First-principles data

* tetragonal GaInK2Te4 (I-4), I-4-ordered, unlike-pair fraction 33%: PET-MAD-S 1.6 (machine-learned potential) (remark: doubtful: the cells may differ in a second way, such as a distortion that only some of them made, so their differences needn't come from the stated change) configurational energy relative to the ordered I-4 structure containing 100% unlike pairs -1.771 meV per atom
* tetragonal AlNaO4Si (I-4), I-4-ordered, unlike-pair fraction 33%: DFT-LDA (remark: doubtful: it includes the strain energy of another functional's geometry) configurational energy relative to the ordered I-4 structure containing 100% unlike pairs 91.63 meV per atom
* tetragonal BGeLiS4 (I-4), I-4-ordered, unlike-pair fraction 78%: r2SCANh (remark: doubtful: it includes the strain energy of another functional's geometry) configurational energy relative to the ordered I-4 structure containing 100% unlike pairs 36.75 meV per atom
* monoclinic AgBeNaSe4Si (C2): HSE06 hybrid DFT configurational energy relative to the ordered I-4 structure containing 100% unlike pairs 35.51 meV per atom
* monoclinic AgAlGeO4 (C2): SCAN (remark: doubtful: it includes the strain energy of another functional's geometry) configurational energy relative to the ordered I-4 structure containing 100% unlike pairs 20.10 meV per atom
* monoclinic GaGeKO4 (C2): DFT-LDA (remark: doubtful: it includes the strain energy of another functional's geometry) configurational energy relative to the ordered I-4 structure containing 100% unlike pairs 26.97 meV per atom
* tetragonal AgAsCaS4 (I-4), I-4-ordered, unlike-pair fraction 78%: PET-MAD-S 1.6 (machine-learned potential) (remark: doubtful: the cells may differ in a second way, such as a distortion that only some of them made, so their differences needn't come from the stated change) configurational energy relative to the ordered I-4 structure containing 100% unlike pairs -19.89 meV per atom